Calculated properties

DFT (r2SCAN) run on orthorhombic Zr3Zn11 [Immm, orthorhombic] finished: average volume per atom = 15.8 Å³ per atom
derived from the RPA on the volume (on r²SCAN's orbitals) run on tetragonal Th2N2Te [I4/mmm, tetragonal] finished: RPA partial density of Th = 7.01 g cm⁻³
DFT (r2SCAN) run on orthorhombic Y3HfN4 [Cmmm, orthorhombic] finished: formation enthalpy = -1.97 eV/atom
DFT (r2SCAN) run on hexagonal LaZnIn [P63/mmc, hexagonal] finished: average volume per atom = 26.1 Å³ per atom
HSE06+D3 run on monoclinic ordered AgAlTe1.5S0.5 [C2, monoclinic] finished: calculated Eg^dir = 2.25 eV, calculated band-gap energy (incl. SOC) = 2.13 eV, theoretical density = 5.31 g cm⁻³, energy relative to competing phases = 46 meV per atom
hybrid DFT (HSE06) run on murdochite-type Ni6MnO8 [Fm-3m] finished: formation enthalpy = -1.54 eV/atom
DFT (r2SCAN) run on orthorhombic Ho3Fe4Ge4 [Immm, orthorhombic] (remark: 4f moments left out) finished: highest magnetic moment on any atom = 2.66 μB, spontaneous magnetization = 0.00 T, magnitude of the spin polarization at the Fermi level = 0.00 %, energy of the lowest non-ferromagnetic order relative to the ferromagnetic state = -81 meV per magnetic atom
DFT (r2SCAN) run on Nb6Fe7 μ phase finished: highest magnetic moment on any atom = 2.72 μB, spontaneous magnetization = 0.00 T, magnitude of the spin polarization at the Fermi level = 0.00 %, energy of the lowest non-ferromagnetic order relative to the ferromagnetic state = -21 meV per magnetic atom
vdW-DF-cx run on Ge2Te3 [R-3m] finished: theoretical density = 6.60 g cm⁻³, energy relative to competing phases = 37 meV per atom, N(EF) = 0.55 per eV per atom
DFT (r2SCAN) run on Zr2NiAs [P21/m], (111) surface, no spin finished: surface energy γ = 1.57 J/m2
DFT (r2SCAN) run on tetragonal ZrTa2N [P4/nmm, tetragonal] finished: magnetic moment = 0.00 μB/atom
r²SCAN with independent particles and G0W0's gap, where absorption reaches 1 per μm run on hexagonal InAlO3 [P63/mmc, hexagonal], gap: G0W0, wavelength: 589, thickness: 500 (remark: by direct transitions alone, 0.44 eV above the indirect gap) finished: optical absorption edge taken at α = 1 μm⁻¹ = 5.26 eV
DFT (r2SCAN) run on tetragonal Ti3Si2 [P4/mbm, tetragonal], (310) face finished: E_vac − EF = 4.06 eV
DFT (r2SCAN) run on hexagonal EuGe3 [P63/mmc, hexagonal] finished: bulk modulus B0 = 49 GPa
optB86b-vdW run on Cu2MgSnTe4 [I-42m] finished: average volume per atom = 30.1 Å³ per atom
DFT (r2SCAN) run on MgTi2Ir3 [P4/mmm] finished: G-modulus = 96 GPa, Young's modulus of elasticity = 245 GPa